DFT results

Compound & Space group & System & Functional & Remark & Principal ¹⁷⁷Hf hyperfine value (smallest in size) [MHz] & Principal ¹⁷⁷Hf hyperfine value (middle in size) [MHz] & Principal ¹⁷⁷Hf hyperfine value (largest in size) [MHz] \\
\hline
baddeleyite-type hafnium dioxide & - & In–N defect pair (In_Hf–N_O), charge +3, spin 1/2, on the O site with 3 Hf at a mean 2.08 Å, about C1 symmetry, nucleus: Hf with 7 O at 2.03 to 2.31 Å, 3.1 Å from the atom with the most spin & HSE06 & the isotropic part lacks core polarization & 19.4 & 19.7 & 25.4 \\
hafnium zirconate & Pc & La–Ta defect pair (La_Zr–Ta_Hf), polar orthorhombic phase, Hf and Zr in alternate (001) planes, charge +1, spin 1/2, about C1 symmetry, nucleus: Hf with 7 O at 2.02 to 2.28 Å, 4.02 Å from the atom with the most spin & HSE06 & a lower, rearranged state exists; the isotropic part lacks core polarization & 9.63 & 9.86 & 25.0 \\